First-principles data

rev-vdW-DF2 gives atomic I adsorbed on Al/Ni-terminated NiAl(110) precovered with 3.2 I per nm² (simulation cell of 0.94 nm² in the surface plane) a net Bader charge on the adsorbate of -0.40 e, a work function change on adsorption of -0.12 eV and a highest harmonic wavenumber of the adsorbate of 104 cm-1.
r2SCAN+rVV10 gives HCl adsorbed on zinc-blende ZnS(110), with one H2S for each top Zn, a third of them split into SH and H (coverage 0.82 per nm², intact) (remark: the surface is metastable, as it has a lower form; at best metastable, as a reacted form is lower in r2SCAN+rVV10) a net Bader charge on the adsorbate of -0.11 e and a vacuum level shift on adsorption of 0.21 eV.
rev-vdW-DF2 gives c-CH(SiI)CHCHCHCH on NiSi(111) with mixed Ni/Si termination a net Bader charge on the adsorbate of -1.74 e, a work function change on adsorption (one adsorbate per 1.16 nm²) of -0.30 eV and a highest harmonic wavenumber of the adsorbate of 3007 cm-1.
rev-vdW-DF2 gives the Al[CH3CH(CH2)CH3]2 adsorbate on the Al-terminated Al3Ta(110) slab (remark: some starts fell apart, so it may be short-lived) a net Bader charge on the adsorbate of -0.13 e, a work function change on adsorption (one adsorbate per 1.4 nm²) of -0.15 eV and a highest harmonic wavenumber of the adsorbate of 2993 cm-1.
rev-vdW-DF2 predicts that CH3C(CH3)NH2 adsorbed on the Rh(111) surface has a net Bader charge on the adsorbate of 0.06 e, a work function change on adsorption (one adsorbate per 1.01 nm²) of -1.09 eV and a highest harmonic wavenumber of the adsorbate of 3401 cm-1.
rev-vdW-DF2 predicts that Ta(N(CH3)2)3(NH) adsorbed on N-terminated ε-TaN(10-11) has a net Bader charge on the adsorbate of -0.49 e, a work function change on adsorption (one adsorbate per 1.96 nm²) of -0.62 eV and a highest harmonic wavenumber of the adsorbate of 3346 cm-1.
r2SCAN+rVV10 gives acetylacetone (enol) adsorbed on fluorinated α-Al2O3(0001), with 15.3 bridging F per nm² (coverage 0.73 per nm², intact) a net Bader charge on the adsorbate of 0.03 e and a vacuum level shift on adsorption of -0.18 eV.
r2SCAN+rVV10 gives AlMe2(OiPr) adsorbed on Si(111), with one H on each top Si atom (molecular adsorption, coverage 0.87 nm⁻²) a net Bader charge on the adsorbate of 0.00 e and a vacuum level shift on adsorption of 0.12 eV.